{"compound": "C6H11AuCl2S3", "space_group": "P212121", "system": "ε_[001] = +1%, uniaxial", "method": "rVV10", "mean electron mass [m_e]": 1.76}
{"compound": "Ag4SiGeS6", "space_group": "Cm", "system": "at 8 GPa", "method": "PBEsol", "mean electron mass [m_e]": 0.42}